We ran HSEsol on LaOs2 (P63/mmc) and found that its spin magnetic moment of Os is 0.19 μB.